Simulation summary

compound & space group & method & result \\
\hline
orthorhombic NiPt & Pmc2$_{1}$ & r2SCAN & shortest Ni–Pt bond length 2.50 Å; first-neighbor distance r(Ni–Ni) 2.53 Å \\
cubic La$_{12}$Co$_{6}$Ag & Im$\bar{3}$ & r2SCAN & first-neighbor distance r(Co–Co) 2.27 Å; shortest La–Co bond length 2.77 Å; shortest La–Ag bond length 3.71 Å \\
tetragonal Y$_{2}$MgCo$_{2}$ & P4/mbm & r2SCAN & first-neighbor distance r(Co–Co) 2.26 Å; shortest Y–Co bond length 2.90 Å; shortest Mg–Co bond length 3.06 Å \\
monoclinic La$_{6}$AlTe$_{5}$ & C2/m & r2SCAN+rVV10 & shortest La–Al bond length 3.12 Å; shortest La–Te bond length 3.23 Å \\
MgPd4In & Cmmm & r2SCAN & shortest Mg–Pd bond length 2.72 Å; shortest Pd–In bond length 2.72 Å \\
monoclinic Fe$_{5}$Rh & C2/m & r2SCAN & first-neighbor distance r(Fe–Fe) 2.47 Å; shortest Fe–Rh bond length 2.54 Å \\
trigonal HgNpSnI$_{6}$ & P312 & r2SCAN+rVV10 & shortest Np–I bond length 3.02 Å; shortest Sn–I bond length 3.15 Å; shortest Hg–I bond length 3.48 Å \\
monoclinic Mg$_{5}$NpN$_{5}$ & C2/m & r2SCAN & shortest Np–N bond length 2.13 Å; shortest Mg–N bond length 2.15 Å \\
cubic V & Fd$\bar{3}$m & r2SCAN & first-neighbor distance r(V–V) 2.44 Å \\
Li2ZnSiSe4 & I-4 & r2SCAN & shortest Si–Se bond length 2.28 Å; shortest Zn–Se bond length 2.45 Å; shortest Li–Se bond length 2.52 Å \\
graftonite-type Mn$_{3}$(PO$_{4}$)$_{2}$ & - & r2SCAN+U & shortest P–O bond length 1.53 Å; shortest Mn–O bond length 2.00 Å \\
tetragonal La$_{2}$Ce$_{2}$H$_{9}$ & I4/mmm & r2SCAN & shortest Ce–H bond length 2.37 Å; shortest La–H bond length 2.45 Å; first-neighbor distance r(H–H) 2.51 Å \\